First-principles data

PBEsol on r²SCAN geometries predicts that a Hf<sub>Ti</sub> center in titanium diboride (TiB<sub>2</sub>) (space group P6/mmm) (remark: not checked against measurements; may not be converged with the cell's size) has a solution energy of Hf relative to bulk Hf and bulk Ti of 0.50 eV.

r²SCAN+rVV10 on rescaled PBEsol geometries gives the surface step with line direction [-12-10] on the (10-10) plane of cobalt (Co) (space group P6<sub>3</sub>/mmc) ((20-21) vicinal slab, no reconstruction, step height 1 layer, terrace width 7.9 Å, short first interlayer spacing on the terrace, lowest-energy step-edge termination (PBEsol), minimum coordination number 8 at Co) (remark: this method missed its lab check) a step energy per repeat unit along the edge of 319 meV and a step energy per unit length of 129.4 meV/Å.

HSE06 on r²SCAN geometries predicts that a Zn atom (bonded to 5 O; 3.65 Å from the defect) at an O vacancy with one H 2.0 Å away (charge -1; as H on metal; the missing O was bonded to 1 In, 1 Ga and 1 Zn; the metals nearest to the vacant site are Zn at 1.6 Å, Ga at 1.7 Å, In at 2.3 Å, Zn at 3.4 Å and In at 3.4 Å) in amorphous mixed oxide of indium, gallium and zinc in the atomic proportions 5:1:6 (remark: such values missed their lab check; a learned potential made the glass; it may ionize in a larger cell; metals trap two of the electrons, and in HSE06 such forms are almost never as stable as charge +1) has a ⁶⁷Zn C_Q of -15.1 MHz.

a collision-limit estimate on ωB97M(2)//PBE0-D3(BJ) predicts that the gas-phase reaction InH3(py) → InH3 + pyridine (py: pyridine) (remark: not checked against measurements) has a log10 of the upper-bound first-order rate constant (s⁻¹) in the high-pressure limit at 200 °C of 7.4, a log10 of the upper-bound first-order rate constant (s⁻¹) in the high-pressure limit at 300 °C of 9.1 and a log10 of the upper-bound first-order rate constant (s⁻¹) in the high-pressure limit at 400 °C of 10.2.

RPBE on rescaled r²SCAN geometries predicts that N at a vacancy trap on the Ru sublattice of ruthenium dioxide (RuO<sub>2</sub>) (space group P4<sub>2</sub>/mnm) (N with 1 O neighbours, one O atom relocated onto the Ru sublattice, energy includes vacancy creation, N sourced from NH<sub>3</sub> with H<sub>2</sub> evolved, removed Ru to its pure element) (remark: not checked against measurements; run without spin, though r2SCAN would give the crystal moments) has a solution energy without ZPE correction of 4.72 eV and an E<sub>sol</sub> incl. r2SCAN ZPE of 4.36 eV.

DD-PBE0 on HSE06 geometries gives F<sub>O</sub>-Nb<sub>Hf</sub> in monoclinic hafnium oxide (charge +1, spin 1/2, on the O site with 3 Hf at a mean 2.08 Å, about C1 symmetry, nucleus: Nb with 6 O at 1.99 to 2.21 Å and 1 F at 2.22 Å, part of the defect and with the most spin) an atomic spin population (Voronoi partitioning) of 0.783 electrons.

DFT-HSE06 gives Be<sub>Ga</sub>-v<sub>Ga</sub> in ZB gallium arsenide (μ<sub>tot</sub>(q = -1) = 3 μB, μ<sub>tot</sub>(q = -2) = 2 μB, q = -1 in a metastable atomic configuration) (remark: the spin is unsure; the pair isn't bound at some charges; such energies were too low in their lab check) a vertical PL energy, conduction band electron captured by the defect at q = -1 of 0.79 eV, a vertical defect-to-conduction-band transition energy, initial charge -2 of 1.14 eV, a photon energy of vertical emission on hole capture at charge -2, if radiative of 0.21 eV and an E<sub>abs</sub> for hole photoemission to the valence band from q = -1 (vertical) of 0.55 eV.

rev-vdW-DF2 predicts that atomic N on the Mo(111) surface (the most weakly bound atom of an adsorbed layer of 9.7 N atoms/nm² (5 per cell), with the others left on the surface, most stable site) (remark: the layer reconstructs the surface, and other reconstructions may be lower) has a maximum displacement of a substrate atom due to all N atoms in the supercell of 1.41 Å and a substrate distortion energy E<sub>dist</sub> per cell from all nitrogen atoms combined of 4.91 eV.

r²SCAN ΔSCF on r²SCAN+rVV10 geometries predicts that a surface Ti atom (bonded to 5 O, and to Cl of the adsorbate; 0.8 Å below the adsorbate-free surface's top heavy atom; one of 2 alike) beside reacted SiCl4 (split into Cl3Si (on O and Ti) and Cl (on Ti)) on clean anatase TiO<sub>2</sub>(101) (at a coverage of 0.86/nm²) (remark: its lab check passed, but had no case like this; its calibration, in a metal, may not carry over; other products may be lower; less sure for a transition metal in a compound) has a Ti 2p3/2 binding energy (referenced to the vacuum level of the adsorbate-free surface, calibrated to one measured line) of 463.22 eV.

DFT-r2SCAN gives a Ga atom (bonded to 4 O; 3.86 Å from the defect) at an O vacancy holding one H (charge -1; as H on metal; the missing O was bonded to 1 In, 1 Ga and 1 Zn; nearest metals Zn at 1.9 Å, Ga at 1.9 Å, In at 2.2 Å, Ga at 3.2 Å and In at 3.7 Å) in amorphous mixed oxide of indium, gallium and zinc in the atomic proportions 3:2:1 (remark: such values missed their lab check; a learned potential made the glass; metals trap two of the electrons, and in HSE06 such forms are almost never as stable as charge +1; the sign means little, as η is near 1) a gallium-71 quadrupolar coupling C_Q of -12.2 MHz and an asymmetry parameter η of the electric field gradient tensor of 0.92.

LAK on r²SCAN geometries gives Si-doped GaAlAs<sub>2</sub> (P-4m2, 3.12% of Ga sites substituted, 3.4×10²⁰ cm⁻³) (ordered alloy, neutral dopants in a periodic supercell, undoped r2SCAN lattice parameters, without SOC) (remark: not checked against measurements; the band is ill-defined at some k-points) a band velocity at the Fermi surface normalized to the undoped band's (corrected for the dopant array's band folding) of 0.98, a spectral weight of the band crossing E<sub>F</sub> after unfolding of 81 %, a Si character of the band at the Fermi surface of 7.7 % and a host band weight on the substitution site before doping (at the Fermi surface) of 1.6 %.

r²SCAN ΔSCF predicts that an O atom (neighbours In at 2.15 Å (which has 5 O), In at 2.16 Å (5 O), In at 2.27 Å (4 O), In at 2.33 Å (6 O); 2.94 Å from the defect) at an O vacancy (charge 0; the missing O was bonded to 3 In; nearest metals In at 1.9 Å, In at 2.0 Å, In at 2.3 Å, In at 2.5 Å and In at 3.4 Å) in amorphous In2O3 (remark: not checked against measurements; a learned potential made the glass; it may ionize in a larger cell; includes a lasting rearrangement of the glass) has an O 1s core-level shift (CLS) from the mean O binding energy in the pristine film of 0.18 eV.

DFT-r2SCAN gives the (01-11) facet of silica (SiO<sub>2</sub>) (space group P3<sub>1</sub>21) (α-quartz, stepped cut, 16.7 Å-thick slab, 7.31 × 9.83 Å (110°) surface cell, on one face of two, O atom 0.94 Å deeper than the top atom) (remark: the slab may have begun to change phase, so it may depend on the thickness; the clean faces are a reconstruction, which may need heat to form; may depend on the slab's thickness; the indices depend on the axes' setting, which may be turned 180° about c from the usual one) a Bader effective charge Q of -1.61 e and a minimum O-Si distance of 1.64 Å.

DFT-r2SCAN gives Sc migration by the vacancy mechanism in NiSi (space group Pnma) (on Ni's site, paired with a vacancy of Ni, axes b < a < c) (remark: this method missed its lab check; an upper bound) an extrinsic diffusion activation energy (fixed vacancy concentration) of 1.41 eV.

transition-state theory on rev-vdW-DF2//r²SCAN+rVV10 gives the reaction O-AlMeCl* + H2O → O-AlCl(OH)* + CH4 (co-reactant's ligand exchange; following O-H* + AlMe2Cl → O-AlMeCl* + CH4; the grafted Al is bonded to two O and one OH of the surface) on hydroxylated monoclinic ZrO2(001), with 7.5 bridging OH per nm² (1.07 nm² cell) (remark: r2SCAN+rVV10 missed its lab check on barriers; a higher saddle may lie on the way; the barrier may be largely the molecule's release from another site) a log10 of the reaction rate per free site (s⁻¹) from the gas phase at 1 Torr and 200 °C of 0.8, a log10 of the reaction rate per free site (s⁻¹) from the gas phase at 1 Torr and 300 °C of 1.0, a log10 of the reaction rate per free site (s⁻¹) from the gas phase at 1 Torr and 400 °C of 1.2, a log10 surface reaction rate constant (s⁻¹, from the adsorbed state, 100 °C) of 0.0, a log10 surface reaction rate constant (s⁻¹, from the adsorbed state, 200 °C) of 2.7 and a log10 surface reaction rate constant (s⁻¹, from the adsorbed state, 300 °C) of 4.5.

DFT-HSE06 predicts that a Cu<sub>Ga</sub> center in zinc-blende gallium antimonide (M<sub>tot</sub> = 1 μ_B at q = -1, M<sub>tot</sub> = 0 μ_B at q = -2) (remark: depends on the cell's size; such energies were too low in their lab check) has a vertical PL energy, conduction band electron captured by the defect at q = -1 of 0.49 eV, a vertical defect-to-conduction-band transition energy, initial charge -2 of 0.56 eV, a photon energy of vertical emission on hole capture at charge -2, if radiative of 0.20 eV and an E<sub>abs</sub> for hole photoemission to the valence band from q = -1 (vertical) of 0.27 eV.

ωB97M-V//ωB97X-D3(BJ) predicts that the gas-phase dissociative electron attachment e⁻ + VCpF → VCp + F⁻ (remark: not checked against measurements) has a thermochemical onset at 0 K of 3.36 eV.

transition-state theory on r²SCAN+rVV10 gives the reaction Si-O + HBr → Si-Br + H-O of one molecule with one Si-O bond in Si<sub>28</sub>B<sub>6</sub>P<sub>4</sub>O<sub>75</sub> model of BPSG with three B and two P for every 14 Si (at a typical Si–O–Si linkage of 150°, breaking bond 1.61 Å, target Si bonded to 4 O, leaving O to 2 Si) (remark: not checked against measurements; the glass is a bond-switching model; may be several orders of magnitude too high; rough, as the saddle's unstable mode wasn't resolved; no tunnelling or back reaction) a log10 of the reaction rate constant k in s⁻¹ at 25 °C, starting from the molecular precursor state beside the bond of -24.8 and a log10 of the rate in s⁻¹, normalized per bond, at the equilibrium gas loading for 1 bar and 25 °C of -26.3.

DFT-HSE06 predicts that Ca on Si's site in 4H-SiC (space group P63mc) (4H polytype, charge -1, spin 1/2, on the quasi-cubic site of Si, about Cs symmetry, nucleus: C with 3 Si at 1.80 to 1.81 Å and 1 Ca at 2.23 Å, 3.76 Å from the atom with the most spin, mean of 2 alike) has an A(¹³C) principal value (smallest in magnitude) of -0.60 MHz, a middle principal component of the carbon-13 HFC tensor (ordered by magnitude) of -0.90 MHz, a largest-magnitude principal value of the ¹³C hyperfine tensor of 10.7 MHz and a core-polarization contribution to the ¹³C isotropic hyperfine coupling constant of -4.23 MHz.

r²SCAN+rVV10 predicts that Pca2₁ HfO<sub>2</sub> with Sc on 6.25% and P on 6.25% of the cation sites (σ = 0, single SQS configuration, Hf<sub>28</sub>Sc<sub>2</sub>P<sub>2</sub>O<sub>64</sub>) has a tr(ε^S)/3 (static, relative) of 24.0, a long-axis (a) static dielectric constant, strain-clamped of 19.0, a κ along b (static, fixed strain) of 25.3 and a static dielectric constant along the polar c axis at fixed strain of 27.7.

ωB97M-V//r²SCAN+rVV10 gives the ligand transfer O* + CF4 → O-CF3* + F*, which hands F to a top Mg atom (originally bonded to 5 O) on bare MgO(100) surface (1.41 nm^2 surface supercell) (remark: not checked against measurements) an activation energy from the adsorbed state of 2.56 eV, a TS energy relative to separated reactants of 2.30 eV, a reverse activation energy of 2.89 eV and an overall barrier height, max(E<sub>j</sub> − E<sub>i</sub>) for state j after state i of 2.56 eV.

rev-vdW-DF2 predicts that the band of the bend of OH bonded to Al and Hf (the higher in wavenumber of 2 such; one mode per cell) at the reacting site after the step O-H* + Hf(NMe2)4 → O-Hf(NMe2)3* + HNMe2 on AlN(10-10) surface with each top-layer Al capped by one OH and each top-layer N by one H (supercell cross-section 0.9 nm²) (remark: not checked against measurements; the product may have lower forms) has an IR intensity per cell with the field normal to the surface of 32 km/mol.

DFT-r2SCAN predicts that an interfacial N dangling bond backed by three Ga, with F added, in SiO<sub>2</sub> on the polar faces of Al<sub>0.25</sub>Ga<sub>0.75</sub>N (1.1 Å deep in Al<sub>0.25</sub>Ga<sub>0.75</sub>N, interface 2, N-face (000-1) Al<sub>0.25</sub>Ga<sub>0.75</sub>N/SiO<sub>2</sub>) (remark: one site in one model; the site was built around H, so may be tight; a lower structure may be missing; a nearby site is lower; a lower state of another sort isn't counted; not checked against measurements) has a fluorine binding energy (positive when bound, relative to the free atom) for a charge-conserving reaction at q = 0 of 1.64 eV and a binding energy relative to an isolated F atom (positive if bound) with the Fermi level at the valence band maximum of Al<sub>0.25</sub>Ga<sub>0.75</sub>N of 1.64 eV.

rev-vdW-DF2 predicts that the reaction C2H5* → C2H4* + H* on Al-terminated Al3Ta(110) precovered with 4.3 C2H5 per nm² (cell cross-section 1.4 nm^2) (remark: this method missed its lab check on clean surfaces' barriers) has an E<sub>a</sub> from the adsorbed reactant of 1.12 eV and an activation barrier for the back reaction starting from separately adsorbed products of 0.74 eV.